Compound; Symmetry; System; Method; Remark; ²⁹Si principal hyperfine coupling constant (smallest in magnitude) [MHz]; Intermediate-magnitude principal value of the ²⁹Si hyperfine tensor [MHz]; Largest-magnitude principal value of the ²⁹Si hyperfine tensor [MHz]
diamond cubic Si; Fd-3m; Se on Si's site next to Se on Si's site, charge +1, spin 1/2, about D3d symmetry, nucleus: Si with 4 Si at 2.35 to 2.37 Å, 2.35 Å from the atom with the most spin, mean of 12 alike; HSE06; "probably depends on the cell's size; sensitive to the k-mesh; the isotropic part lacks core polarization"; 2.88; 3.57; 4.06
4H-SiC; P63mc; Cl on C's site next to Mg on Si's site, 4H polytype, charge 0, spin 1/2, on the hexagonal site of C and the quasi-cubic site of Si, about C1 symmetry, nucleus: Si with 3 C at 1.83 Å, 1 Cl at 2.47 Å and 3 Si at 2.61 to 2.64 Å, with the most spin; HSE06; the isotropic part lacks core polarization; -63.8; -63.8; -206
β-Si3N4; P63/m; Tc on Si's site, charge -2, spin 1/2, about C1 symmetry, nucleus: Si with 4 N at 1.65 to 1.76 Å, 3.03 Å from the atom with the most spin; HSE06; the isotropic part lacks core polarization; -32.7; -33.3; -37.0